In₇P₆As in R3m by MGGAC -> hole mass (harmonic mean over directions) 0.293 m_e
ZrHgSe₂ in R3̄m by r2SCAN -> hole mass (harmonic mean over directions) 0.309 m_e
In₃Ga₃S₃TeSe₂ in P31m by rVV10 (remark: doubtful: the gap is so narrow that the bands may be inverted) -> hole mass (harmonic mean over directions) 0.270 m_e
MgZn₂WO₆ in R3 by LDA -> hole mass (harmonic mean over directions) 1.905 m_e
Ca₃MgAsSe₂Cl in Immm by PBEsol -> hole mass (harmonic mean over directions) 0.472 m_e, shear modulus (Hill average) 30.93 GPa, Young's modulus (Hill average) 76.57 GPa, highest zone-centre vibration of the computed cell 237.3 cm⁻¹, energy of mixing from Ca4AsSe2Cl and Mg4AsSe2Cl in the I4/mmm structure 28.04 meV/atom, Poisson's ratio (Hill average) 0.238
Mg₂SnGe₂O₈ in C2/m by PBEsol -> hole mass (harmonic mean over directions) 2.861 m_e, shear modulus (Hill average) 48.81 GPa, Young's modulus (Hill average) 131.8 GPa, highest zone-centre vibration of the computed cell 677.1 cm⁻¹, Poisson's ratio (Hill average) 0.350, longitudinal speed of sound in a polycrystal 6.432 km/s
Lu₃BiO₄Br₄ in I4mm by rVV10 -> hole mass (harmonic mean over directions) 1.329 m_e, shear modulus (Hill average) 25.02 GPa, Young's modulus (Hill average) 62.59 GPa, highest zone-centre vibration of the computed cell 594.5 cm⁻¹, energy of mixing from LuOBr and BiOBr in the P4/nmm structure 15.54 meV/atom, Poisson's ratio (Hill average) 0.251
CdSnPAs in Cc by r2SCAN -> hole mass (harmonic mean over directions) 0.081 m_e, highest zone-centre vibration of the computed cell 329.2 cm⁻¹
InAsO4 in I41/amd by vdW-DF-cx -> hole mass (harmonic mean over directions) 2.552 m_e
potassium hexafluoroplatinate (K₂PtF₆) in Fm3̄m by TASK (remark: doubtful) -> hole mass (harmonic mean over directions) 4.532 m_e
BaSr₃Mg₂P₄ in Cm by r2SCAN+D3(BJ) -> hole mass (harmonic mean over directions) 0.605 m_e
Al₇P₃As₂Sb₂ in R3m by r2SCAN -> hole mass (harmonic mean over directions) 0.314 m_e
Cd₄SnSiO₈ in I4̄ by r2SCAN -> hole mass (harmonic mean over directions) 2.203 m_e
SiPtO4 in I41md by r2SCAN -> hole mass (harmonic mean over directions) 1.628 m_e
Sr₃La₂O₅Te in P4/mmm by PBEsol -> hole mass (harmonic mean over directions) 0.773 m_e, elastic constant C11 74.65 GPa, elastic constant C12 77.16 GPa, elastic constant C13 47.86 GPa, elastic constant C33 91.03 GPa
ordered PbS₀.₅Se₀.₅ in C2/m by HSE12s (remark: doubtful) -> hole mass (harmonic mean over directions) 0.130 m_e
CsAuTe₂Se in C2/c by PBEsol -> hole mass (harmonic mean over directions) 0.384 m_e, shear modulus (Hill average) 6.38 GPa, Young's modulus (Hill average) 16.90 GPa, highest zone-centre vibration of the computed cell 189.9 cm⁻¹, energy of mixing from CsAuSe3 and CsAuTe3 in the C2/c structure 7.827 meV/atom, Poisson's ratio (Hill average) 0.325
NaCaSeCl in R3m by r2SCAN (remark: doubtful) -> hole mass (harmonic mean over directions) 1.002 m_e
RbO2Cl in C2/c by PBEsol -> hole mass (harmonic mean over directions) 3.854 m_e
Al₆PAs₃Sb₂ in P4̄m2 by PBEsol -> hole mass (harmonic mean over directions) 0.229 m_e, shear modulus (Hill average) 35.94 GPa, Young's modulus (Hill average) 91.45 GPa, elastic constant C11 122.6 GPa, elastic constant C12 28.32 GPa
LiNa₂BiCl₆ in R3 by r2SCAN (remark: doubtful) -> hole mass (harmonic mean over directions) 3.396 m_e
Ca₂SrI₆ in P6̄2m by PBEsol (remark: doubtful) -> hole mass (harmonic mean over directions) 2.930 m_e
Ba₄CdTe₅ in I4/mmm by BLYP -> hole mass (harmonic mean over directions) 0.644 m_e
LuAgSe₂ in P2/m by PBEsol -> hole mass (harmonic mean over directions) 0.271 m_e, shear modulus (Hill average) 20.82 GPa, Young's modulus (Hill average) 55.38 GPa, Poisson's ratio (Hill average) 0.330, longitudinal speed of sound in a polycrystal 3.305 km/s